## α-cristobalite SiO2(101) with single silanols (one OH per surface Si) at 4.9 per nm², reaction O-SiPh(OMe)2* + H2O → O-SiPh(OH)(OMe)* + MeOH (co-reactant's ligand exchange; following O-H* + SiPh(OMe)3 → O-SiPh(OMe)2* + MeOH; the grafted Si is bonded to one O of the surface), 1.63 nm² supercell
transition-state theory on rev-vdW-DF2//r²SCAN+rVV10 results
remark: r2SCAN+rVV10 missed its lab check on barriers; a higher saddle may lie on the way
log₁₀ of the first-order rate constant for reaction from the adsorbed state, in s⁻¹, at 300 °C: 1.4
log₁₀ of the first-order rate constant for reaction from the adsorbed state, in s⁻¹, at 400 °C: 2.8

## 4H-SiC(000-1) with single-bilayer steps and hydrogen passivation everywhere but the reaction site, reaction F* + H* → HF(g) (recombinative desorption) at an atom of a step's edge and a top atom bonded to it (Si-F and C-H), 2.62 nm² supercell
transition-state theory on RPBE//r²SCAN+rVV10 results
remark: r2SCAN+rVV10 missed its lab check on barriers; the products lie above the transition state; the saddle may be that of another motion
log₁₀ of the first-order rate constant for barrier crossing at 1100 °C, in s⁻¹: 1.3
log₁₀ of the first-order rate constant for barrier crossing at 1350 °C, in s⁻¹: 3.3
log₁₀ of the first-order rate constant for barrier crossing at 1600 °C, in s⁻¹: 4.8